Computed values

crystal & space group & system & functional & remark & result \\
\hline
CdSnZnO$_{3}$ (010) & P2$_{1}$/m, monoclinic & 4.4-Å-thick slab & LDA & doubtful: it includes the strain energy of another functional's geometry & γ$_{surf}$ 0.9 J/m² \\
MnPdGa2 & P4/mmm & - & LDA & - & DOS within ~0.2 eV of E$_{F}$ 0.460 states/eV per atom; mean magnitude of the group velocity on the Fermi surface 4.516 10⁵ m/s; spin polarization near the Fermi level -36.43 %; highest spin magnetic moment among all atomic sites 2.091 μ_B \\
TiSiO4 & P63mc & - & HSE06 & doubtful & directionally averaged hole effective mass (harmonic mean) 1.704 m_0 \\
Ge$_{2}$Si$_{5}$C & P3m1, trigonal & - & PBEsol & - & DOS within ~0.4 eV of E$_{F}$ 0.100 states/eV per atom \\
CaHg$_{2}$ (11-20) & P6/mmm, hexagonal & 9.8-Å-thick slab & HSEsol & - & work function 3.9 eV \\
Ta$_{2}$Ni$_{2}$GeSi & Pmc2$_{1}$, orthorhombic & aluminum substitutional on silicon, sublattice concentration 1/4 & HSE06 & - & DOS within ~0.4 eV of E$_{F}$ 0.410 states/eV per atom \\
TmVO4 & I41/amd & (110) surface, 5.0 Å film & PBEsol & - & γ$_{surf}$ 0.8 J/m² \\
In$_{3}$P$_{2}$As (10-10) & P6$_{3}$mc, hexagonal & 10.9-Å-thick slab & HSEsol & - & computed energy band gap 1.4 eV \\
TaAsO5 & P4/n & - & OFR2 & doubtful: it includes the strain energy of another functional's geometry & ΔH$_{f}$ -2.0 eV atom⁻¹ \\
BaLaNO (11-20) & R3m, rhombohedral & 7.5-Å-thick slab & r2SCAN & - & γ$_{surf}$ 0.8 J/m² \\
Mn$_{3}$Fe$_{5}$ (11-20) & R-3m, rhombohedral & 4.8-Å-thick slab & r2SCAN & doubtful & DOS within ~0.2 eV of E$_{F}$ 0.819 states/eV per atom; spin polarization near the Fermi level -30.36 %; highest spin magnetic moment among all atomic sites 3.413 μ_B \\
A15 Nb3Si & Pm-3n & V substituting for Nb, 1 in 24 & HSE06 & - & substitutional energy 0.1 eV \\